Computed values

Crystal & Symmetry & Case & Method & Remark & Work function [eV] \\
\hline
(110)-oriented MoRh$_2$Zn surface & #123 & film thickness 5.9 Å & HSEsol & doubtful: the k-mesh, or the interpolation on it, may be too coarse & 4.8 \\
TaGeTe$_4$ & - & 2D slab & DFT-HSE06 & - & 4.5 \\
(100)-oriented MgRh$_2$Zn$_2$ surface & #127 & film thickness 3.4 Å & DFT-PBEsol & - & 4.3 \\
Ag$_5$Al & - & (10$\bar{1}$0) slab, film thickness ca. 9 Å, Miller–Bravais indices {11-20} in the hexagonal parent, Au substitution at the outermost Ag positions & DFT-HSE06 & - & 4.8 \\
(11$\bar{2}$0)-oriented Sc$_4$IrCoNi$_2$ surface & #166 & film thickness 6.6 Å & DFT-r2SCAN & - & 3.8 \\
(001)-oriented NbPtGe surface & #62 & film thickness 7.5 Å & DFT-r2SCAN & - & 4.5 \\
Hf2Ni3CuAl2 & P3m1 & (11-20) surface, 4.1 Å film & DFT-PBEsol & - & 4.4 \\
IrPd2Sn4 & - & (10-11) film, about 11 Å thick (on the ordered crystal's own axes), with Ga for the outermost Sn & DFT (LDA) & - & 4.6 \\
HfAg4Zn5 & P4/mmm & (110) surface, 8.7 Å film & DFT-r2SCAN & - & 4.4 \\
SrAgCu2Sb2 & P-3m1 & (10-10) surface, 7.6 Å film & DFT-HSE06 & - & 4.8 \\
(001)-oriented Pd$_2$Au$_5$Ag$_2$ surface & #12 & film thickness 8.1 Å & HISS & - & 4.7 \\
(010)-oriented Ag$_2$SnTe$_3$ surface & #43 & film thickness 6.8 Å & DFT-HSE06 & - & 5.2 \\